Simulation summary

When an isolated sheet of monoclinic WSnS2Se2 (Cm) (layer count 2) is calculated with HSE06 hybrid DFT, the average DOS within approximately ±0.2 eV of the Fermi level is 0.245 states/eV per atom.